SiH(CH₃)₂(a) → SiHCH₃(a) + CH₃(a) on the molybdenum (110) surface / harmonic transition-state theory on r2SCAN+rVV10//rev-vdW-DF2 (remark: the same calculation in rev-vdW-DF2 missed its lab check on barriers) / log10 of the forward rate constant in s⁻¹ (200 °C) 8.4 / log10 of the forward rate constant in s⁻¹ (300 °C) 9.2 / log10 of the forward rate constant in s⁻¹ (400 °C) 9.7 / log10 of the backward rate constant in s⁻¹ (300 °C, per site at unit coverages) 1.8
the reaction CHC(CH)O* → CHC(C)O* + H* on Ru(10-15) / harmonic transition-state theory on RPBE//rev-vdW-DF2 / log10 of the forward rate constant in s⁻¹ (200 °C) 8.8 / log10 of the forward rate constant in s⁻¹ (300 °C) 9.5 / log10 of the forward rate constant in s⁻¹ (400 °C) 10.1 / log10 of the backward rate constant in s⁻¹ (300 °C, per site at unit coverages) 6.4
decomposition of adsorbed SiH₂N(C(CH₃)(NCH₃))(CH₃) to adsorbed N,N'-dimethylacetamidinate and adsorbed SiH₂ over Si-terminated NiSi₂(111), Me-amd: N,N'-dimethylacetamidinate / harmonic transition-state theory on RPBE//rev-vdW-DF2 / log10 of the forward rate constant in s⁻¹ (200 °C) 6.0 / log10 of the forward rate constant in s⁻¹ (300 °C) 7.2 / log10 of the forward rate constant in s⁻¹ (400 °C) 8.1 / log10 of the backward rate constant in s⁻¹ (300 °C, per site at unit coverages) 6.8
Ir(PF₃)₂(a) → Ir(PF₃)(a) + PF₃(a) on the iridium (111) surface / harmonic transition-state theory on RPBE//rev-vdW-DF2 (remark: the saddle has no imaginary mode on a rigid slab) / log10 of the forward rate constant in s⁻¹ (200 °C) 5.6 / log10 of the forward rate constant in s⁻¹ (300 °C) 6.8 / log10 of the forward rate constant in s⁻¹ (400 °C) 7.6 / log10 of the backward rate constant in s⁻¹ (300 °C, per site at unit coverages) 7.2
*CH₃OH → *CH₂OH + *H on CO*-precovered Rh(111), 6.0 CO* nm⁻², cell cross-section 1.01 nm^2 / harmonic transition-state theory on optB88-vdW//rev-vdW-DF2 (remark: the same calculation in rev-vdW-DF2 missed its lab check on clean surfaces' barriers) / log10 of the forward rate constant in s⁻¹ (200 °C) 5.3 / log10 of the forward rate constant in s⁻¹ (300 °C) 6.6 / log10 of the forward rate constant in s⁻¹ (400 °C) 7.5 / log10 of the backward rate constant in s⁻¹ (300 °C, per site at unit coverages) 7.2
AlH(CH₃)₂Cl_ads → Al(CH₃)₂Cl_ads + H_ads on aluminum-terminated theta-phase CuAl₂(001) / harmonic transition-state theory on rev-vdW-DF2 (remark: this method missed its lab check on barriers; an adsorbate has partly split) / log10 of the forward rate constant in s⁻¹ (200 °C) 8.7 / log10 of the forward rate constant in s⁻¹ (300 °C) 9.4 / log10 of the forward rate constant in s⁻¹ (400 °C) 10.0